Computed values

Compound  Space group  System  Functional  Remark  Result
BaWFeP2  I-4m2  (100) surface, 5.8 Å film  PET-OMat-S (machine-learned potential)  -  surface formation energy 1.30 J m-2
HfTa5C6  P4/mmm  Cl substituting for C (site 3 of 4), 1 in 24  DFT-PBEsol  -  DOS within ~0.4 eV of E_F 0.295 states/eV per atom
Al2TeSeS3  Cm  -  r2SCAN+D3(BJ)  doubtful: the cell and its end members may not have kept one structure  alloy formation enthalpy from the C2/m parent compounds Al2Te2S3 and Al2Se2S3 -4.932 meV per atom
EuMoO4Cl  C2/m  -  TASK  -  highest spin moment of any atom 5.936 Bohr magnetons
MoIr7  Fm-3m  -  r2SCAN-L  -  DOS within ~0.4 eV of E_F 0.819 states/eV per atom
copper metavanadate (CuV2O6)  P-1  -  PET-OMat-S (machine-learned potential)  -  average volume per atom 13.7 Å3/atom
hexagonal zirconium monophosphide  -  substitutional hafnium impurity at the zirconium site (Hf_Zr), substituted fraction x = 1/16  DFT (LDA)  doubtful: it includes the strain energy of another functional's geometry  energy of substitution 0.21 eV
TiNbAlN  P-6m2  neutral titanium self-interstitial (Ti_i), 32-site supercell, all Δμ = 0 relative to the elemental phases  DFT-HSE06  doubtful: it includes the strain energy of another functional's geometry  formation energy E_f 3.90 eV
K2NaInSb2  Cmce  neutral Sb vacancy (4-fold site), 24-atom cell  DFT-r2SCAN  -  highest spin moment of any atom 0.114 Bohr magnetons
Ba3Mn2CoO9  R3m  -  vdW-DF-C09  -  DOS within ~0.4 eV of E_F 0.436 states/eV per atom; highest spin moment of any atom 2.383 Bohr magnetons
Ti2IrCo2PtAl2  P-4m2  neutral Co-on-Al antisite, 32-atom cell, from the pure elements  DFT-PBEsol  -  formation energy E_f 1.94 eV
Pt2S2SeTe  P3m1  neutral interstitial hydrogen atom (H_i), 36-site supercell, all Δμ = 0 relative to the elemental phases  DFT-r2SCAN  doubtful: it includes the strain energy of another functional's geometry  formation energy E_f 0.58 eV
Mo4S7Te  P3m1  neutral sulfur vacancy (V_S) (site 6 of 7), cell size N_atoms = 36  GFN1-xTB (tight binding)  doubtful: it relaxed to a cell whose proportions differ from the given one's by over 8%  calculated maximum gap around the Fermi energy 0.344 eV; calculated E_gap (HOMO-LUMO) 0.344 eV
famatinite Cu3SbS4  -  substitutional iron impurity at the copper site (Fe_Cu) (site 1 of 2), substituted fraction x = 1/12  DFT-r2SCAN  -  DOS within ~0.4 eV of E_F 0.279 states/eV per atom; degree of spin polarisation around E_F -0.20 %; total magnetic moment per cell 3.828 Bohr magnetons; highest spin moment of any atom 3.279 Bohr magnetons
Hf2Ge  I4/mcm  substitutional tungsten impurity at the germanium site (W_Ge), substituted fraction x = 1/8  rev-vdW-DF2  doubtful: it includes the strain energy of another functional's geometry  energy of substitution 3.29 eV
Mg2Y3Ag  P4/mmm  (110) surface, 7.8 Å film  DFT-r2SCAN  -  DOS within ~0.2 eV of E_F 1.117 states/eV per atom